Calculated properties

With HSE, we obtain for a Bi_Hf center in m-HfO₂ (remark: further charges may be stable) a transition level above valence band (+1/-1) of 1.85 eV and a transition level below conduction band (+1/-1) of 3.87 eV.
Calculations on antimony dissolved at low concentration in strontium nickel germanide (SrNiGe₃) [I4mm] with r²SCAN (remark: it replaces Ge) yield a heat of solution at saturation of 0.73 eV and a change of volume of 10.5 Å³ per solute atom.
Calculations on the (100) surface of KNbO3 [Amm2] (ending in half a plane of KO over NbO2, from the bulk band edges) with r²SCAN yield an electron affinity of 2.4 eV.
With r²SCAN, we obtain for the (0001) intermetallic Y₂Co₃Ni surface [R3̄m] (terminated by a half-occupied layer of Ni over Y) an outer atoms move out from slab middle (Ni) of -0.34 Å.
Calculations on Si on Al's site in La3BeAlS7 [P63] (in the growth that favours it most) with r2SCAN with HSE06 band edges (remark: further charges may be stable) yield a formation energy with Fermi level at valence band top (charge +1) of -0.22 eV, a formation energy with Fermi level at valence band top (charge 0) of 1.52 eV and a formation energy with Fermi level at valence band top (charge -1) of 3.26 eV.
Calculations on the (001) face of titanium selenide (Ti₃Se₄) [C2/m] (terminated by a half-occupied layer of Se over a half-occupied layer of Ti, a half-occupied layer of Se and Ti) with r²SCAN yield a tensile surface stress averaged over directions of 0.3 N/m.
With r2SCAN+rVV10 with HSE06 band edges, we obtain for a V_Zn center in cadmium zinc selenide (CdZnSe₂) [Pmn2₁] (remark: further charges may be stable) a unpaired electrons (charge +2) of 0.00, a unpaired electrons (charge -1) of 1 and a unpaired electrons (charge -2) of 0.00.
Calculations on the (112) face of strontium sulfide (SrS₂) [I4/mcm] (terminated by S over Sr₂S₂) with r²SCAN yield a surface energy of 0.6 J/m².
With r2SCAN+rVV10 with HSE06 band edges, we obtain for a V_Mg center in magnesium tin selenide (Mg₄SnSe₆) [Cc] (site 4a at 0.15 0.38 0.48) (remark: further charges may be stable) a unpaired electrons (charge +2) of 0.00, a unpaired electrons (charge +1) of 1, a unpaired electrons (charge -1) of 1 and a unpaired electrons (charge -2) of 0.00.
Calculations on a N_O center in indium tin oxide (In₂SnO₅) [Cmcm] (site 4c at 0 0.75 0.25) with HSE yield a transition level above valence band (+1/0) of 1.07 eV, a transition level below conduction band (+1/0) of 1.85 eV, a transition level above valence band (0/-1) of 1.58 eV and a transition level below conduction band (0/-1) of 1.34 eV.
Calculations on a Seᵢ center in Er₂MgSe₄ spinel (in the growth that favours it most) with r2SCAN+rVV10 with HSE06 band edges yield a formation energy with Fermi level at valence band top (charge +2) of 0.74 eV, a formation energy with Fermi level at valence band top (charge +1) of 0.75 eV, a formation energy with Fermi level at valence band top (charge 0) of 1.18 eV and a formation energy with Fermi level at valence band top (charge -2) of 5.77 eV.
With HSE, we obtain for a Cl_O center in Ti₃W(PO₄)₆ [R3] (site 9b at 0.18 0.72 0.83) (remark: further charges may be stable) a transition level above valence band (+1/0) of 3.09 eV and a transition level below conduction band (+1/0) of 0.84 eV.